DFT results

According to HSE, In substituting for Sr in tetragonal SrHfO3 (I4/mcm) (1 in 8) (remark: doubtful: it includes the strain energy of another functional's geometry) has a ΔE_sub of 5.65 eV.
At the PET-MAD-S 1.6 (machine-learned potential) level, HfNb2MoC4 (#12) shows a volume per atom of 11.2 A^3/atom.
According to r²SCAN, Ti3TaAl4 (#123) has an electronic density of states near the Fermi level (within about 0.4 eV) of 0.712 states/eV per atom.
At the SOGGA level, the Rh_{Ir} defect (next to 12 Ir) in Ir3Cu (#123) (x_Rh = 4.17%) shows an electronic density of states near the Fermi level (within about 0.4 eV) of 0.806 states/eV per atom.
At the SevenNet-0 (machine-learned potential) level, the F_{i}^0 defect in Mg3CdZn2O6 (#21) (pure-element reservoirs, 24-atom supercell) shows a formation enthalpy of -0.80 eV.
According to r²SCAN, Zn substituting for In (site 1 of 4) in RhIn5 (Pmma) (1 in 20) has an a of 8.874 Å, a b of 4.095 Å, a length of lattice vector c of 7.347 Å, an average of the 2 shortest interatomic distances from the doping site of 2.603 Å and a relative change in volume per atom of -1.899 %.
At the GGA-PBEsol level, a (101) slab of Li6S2Se (#139) (11.9 Å thick) shows an EA of 1.73 eV.
At the rev-vdW-DF2 level, a (10-10) slab of HP-LaPdSn (6.6 Å thick) (remark: doubtful) shows an electronic density of states near the Fermi level (within about 0.2 eV) of 0.793 states/eV per atom.
At the GGA-PBEsol level, Mg2Y2Rh4SnSi3 (#8) shows a volume per atom of 17.2 A^3/atom.
At the r2SCAN+D3(BJ) level, As2SO2 (#5) shows an E_form of -0.82 eV/atom.
At the r²SCAN level, Zr substituting for Ti (next to 5 C and 1 N) in TiHfCN (P4mm) (1 in 12) shows an a of 3.153 Å, a length of lattice vector c of 13.45 Å, an average of the 6 shortest interatomic distances from the doping site of 2.298 Å and a relative change in volume per atom of 1.020 %.
At the GGA-PBEsol level, BaAl2Sn2 (#129) shows an electronic density of states near the Fermi level (within about 0.4 eV) of 0.369 states/eV per atom.
At the GGA-PBEsol level, the Zn_{Cu}^0 defect in MnCu4ZnAl2 (#123) (calculated in a cell of 32 atoms) shows an electronic density of states near the Fermi level (within about 0.4 eV) of 0.369 states/eV per atom, a spin polarisation near the Fermi level of -17.28 %, a total spin moment per cell of 12.27 μB and a maximum atom-resolved spin moment of 3.119 μB.
At the r²SCAN level, the Bi_{Si} defect in orthorhombic CZSiS (site fraction 1/4) shows a total spin moment per cell of 0.999 μB and a maximum atom-resolved spin moment of 0.124 μB.
At the HSE level, TiCoNiCu (#99) shows an electronic density of states near the Fermi level (within about 0.2 eV) of 0.208 states/eV per atom, a spin polarisation near the Fermi level of 10.47 % and a maximum atom-resolved spin moment of 1.596 μB.
According to BEEF-vdW, a (101) slab of Mg3PtAu2 (#123) (9.1 Å thick) has an electronic density of states near the Fermi level (within about 0.2 eV) of 0.358 states/eV per atom.
At the MACE-MPA-0 (machine-learned potential) level, LaCo2SiN (Cmcm) shows a GH of 63.70 GPa, a Young's modulus (Voigt–Reuss–Hill average) of 164.4 GPa, a highest Gamma-point phonon wavenumber of the calculated cell of 559.8 cm⁻¹, a νH of 0.290, a longitudinal wave speed cL in a polycrystal of 5.448 km s⁻¹ and a polycrystalline shear wave velocity of 2.961 km s⁻¹.
At the BEEF-vdW level, a neutral Si vacancy in Ca2IrSi (R3m) (28-atom cell) shows an electronic density of states near the Fermi level (within about 0.4 eV) of 0.702 states/eV per atom.
At the r2SCAN+D3(BJ) level, silver orthoarsenate (Ag3AsO4) (#218) (remark: doubtful: the average over energy may be far from the value at the Fermi level itself, and can even change the other way) shows an electronic density of states near the Fermi level (within about 0.4 eV) of 0.238 states/eV per atom.
At the r2SCAN+SOC level, the V_{Zn}^0 defect (site 1 of 2) in HfTiIr2Co2Zn2 (#115) (pure-element reservoirs, 32-atom supercell) (remark: doubtful: it includes the strain energy of another functional's geometry) shows a formation enthalpy of 2.95 eV.
At the BLYP level, the Zn_{Si} defect in NaAlSi (#129) (site fraction 1/8) shows an electronic density of states near the Fermi level (within about 0.4 eV) of 0.232 states/eV per atom.
At the HSE level, CaLa2Ru (C2/m) (remark: doubtful: it includes the strain energy of another functional's geometry) shows an E_form of -0.24 eV/atom.
At the rigid-ion Morse (force field) level, Ba5SrTi4O14 (#38) shows a GH of 55.07 GPa, a Young's modulus (Voigt–Reuss–Hill average) of 143.6 GPa, a highest Gamma-point phonon wavenumber of the calculated cell of 770.8 cm⁻¹, a ΔE_mix vs. I4/mmm Sr3Ti2O7 and I4/mmm Ba3Ti2O7 of 3.567 meV atom⁻¹, a νH of 0.304 and a longitudinal wave speed cL in a polycrystal of 5.789 km s⁻¹.
At the OFR2 level, the He_{i}^0 defect in BaAu12 (#12) (calculated in a cell of 26 atoms) shows an electronic density of states near the Fermi level (within about 0.4 eV) of 0.240 states/eV per atom.